r²SCAN molecular dynamics predicts that the recoil ejection of H from the surface of Si(100)-(2×1), with one OH and one H on each dimer, and every OH on the same side of the row (H knocked outward at 0° to the surface normal, no atom higher, 1 H-O bond to the substrate, 1.18 nm² supercell at 0 K) (remark: this method missed its lab check on differences between elements' cohesive energies) has a threshold recoil energy of 5.34 eV and a ratio of the threshold recoil energy to the frozen-atom removal energy of 1.16.